Computed values

DFT (r2SCAN) gives an O atom (bonded to 3 In and 1 Ga at 1.93 to 2.29 Å) (the lower in coupling of 2 such) in amorphous InGaO_x (In/Ga = 2/1) (quenched structure 2, no defects) (remark: such values missed their lab check; a learned potential made the glass) a C_Q (e²qQ/h) of ¹⁷O of 1.36 MHz and an asymmetry parameter η of the electric field gradient tensor of 0.78.